First-principles data

formula  symmetry  case  method  net Bader charge of magnesium [e]  atomic magnetic moment of magnesium [Bohr magnetons]  defect relaxation volume [Å^3]  minimum Mg-N distance [Å]  minimum Mg-Hf distance [Å]
hafnium mononitride (HfN)  Fm-3m, no. 225  Mg_{i}  r²SCAN  1.60  0  17.6  1.95  2.36